Calculated properties

- La4Si3 [I-43d, #220]: PBEsol net magnetic moment μ 0.00 μ_B/atom
- Nb5TaC4 [C2/m, #12]: r²SCAN+rVV10 volumetric mass density 8.88 g/cc, energy above the convex hull of competing phases 54 meV/atom, cohesive energy E_c 7.94 eV/atom, total density of states (TDOS) at E_F 0.28 per eV per atom
- Ga2MgTe4 [I-4, #82]: r²SCAN+rVV10 calculated band-gap energy 1.75 eV
- MoY6O12 [R-3, #148]: r2SCAN static dielectric constant for point-charge screening 26.9
- MgCu2SiS4 [Pmn2_1, #31]: DD-r²SCANH with spin-orbit coupling calculated band-gap energy 3.43 eV [experiment: band gap = 3.2 eV (orthorhombic)]
- IrMn3Sc2 [C2/m, #12]: r2SCAN Wulff shape elongation 1.09, Wulff shape flatness 1.01, average surface energy γ_avg of the Wulff particle 1.81 J/m^2, formation energy at a particle size of 5 nm -0.243 eV/atom, ECS sphericity 0.96
- Mg4Bi2O9 [P-3c1, #165]: r²SCAN+rVV10 Wulff shape elongation 1, Wulff shape flatness 1.02, largest {hkl} Wulff area fraction 48 %, average surface energy γ_avg of the Wulff particle 1.52 J/m^2, formation energy at a particle size of 5 nm -1.963 eV/atom, ECS sphericity 0.964
- Rh6TmSi4 [P-6m2, #187]: r2SCAN bulk modulus K 223 GPa
- rock-salt strontium selenide [Fm-3m, #225]: r²SCAN+rVV10 shear modulus of elasticity 31 GPa, Young's modulus 76 GPa
- Zr3AlN [Cmcm], (130) surface: r2SCAN (remark: on (130), next to Zr) H2O dissociation barrier relative to the adsorbed molecule at the r2SCAN level 0.38 eV, r2SCAN TS energy for H2O dissociation relative to the gas-phase molecule and clean surface -0.598 eV
- skutterudite Os4CeSb12, spin-unpolarized: r2SCAN volumetric mass density 9.61 g/cc, cohesive energy E_c 4.17 eV/atom, total density of states (TDOS) at E_F 0.121 per eV per atom
- GaInAg2O4(111) surface [C2/m, #12]: r2SCAN specific surface energy 0.72 J/m^2
- orthorhombic perovskite NGO: r2SCAN formation energy from the elements -2.93 eV/atom
- Sn5Sr3 [Cmcm, #63], interstitial S: r2SCAN single-atom sulfur binding energy in the host 0.98 eV, relaxation volume of one S interstitial 33.6 Å^3, change in total magnetization of the cell upon insertion of one S atom 0.00 μ_B
- RuNb3Ta6 [P2_1/m, #11]: r2SCAN calculated band-gap energy 0.00 eV
- InTiS2 [R-3m]: r2SCAN bulk modulus K 47 GPa
- Nb8In7AuF48 [R-3, #148]: r2SCAN calculated band-gap energy 2.64 eV
- VTa9O25(211) surface [I-4, #82]: r2SCAN (remark: may be polar) specific surface energy 1.43 J/m^2
- lithium hexatitanate [C2/m, #12]: HSE06 formation energy from the elements -3.06 eV/atom
- alpha-lithium ferrophosphate: r²SCAN+rVV10 shear modulus of elasticity 52 GPa, Young's modulus 134 GPa
- Sr2Ga2O5 [Pbca], interstitial Cl: the study of a defect (r²SCAN, against HSE06's band edges) mid-gap defect formation energy in the most favourable chemical-potential limit 3.65 eV, interstitial E_f at E_F = E_g/2 (elemental chemical potential) 1.58 eV
- Rb3GeSe3(11-1) surface [C2/c, #15]: r²SCAN+rVV10 (remark: may be polar) specific surface energy 0.41 J/m^2
- SnCa15Ge16O48(021) surface [Cm, #8]: r2SCAN specific surface energy 1.28 J/m^2
- Ti4HfN6(013) surface [Cmcm, #63]: r2SCAN specific surface energy 2.06 J/m^2
- N3S3F3 [R-3], (3-1-21) surface: r²SCAN+rVV10 specific surface energy 0.15 J/m^2
- Ca2SeI2(0001) surface [R-3m, #166]: r²SCAN+rVV10 semilocal EA 3.56 eV, ionization potential (semilocal DFT) 6.61 eV
- BeGeP2 [I-42d, #122]: DD-RSH-CAM with spin-orbit coupling calculated band-gap energy 1.65 eV
- In5As3Se3 [Pmm2, #25], neutral vacancy on the In sublattice: r²SCAN+rVV10 (remark: unsure) net moment change per monovacancy (ΔM_vac) 0.00 μ_B
- Y2Si3O3N4 [P2_1, #4]: r²SCAN+rVV10 volume per atom 11.8 Å³/atom
- Ni4Fe3Zr2 [C2/m, #12]: r2SCAN formation energy from the elements -0.25 eV/atom
- In3Hf10Sb3 [P-62m, #189]: r²SCAN+rVV10 proportion of the equilibrium crystal habit covered by {0001} faces 4.4 %
- Sn2Ba3 [P4_32_12, #96]: r²SCAN+rVV10 net magnetic moment μ 0.00 μ_B/atom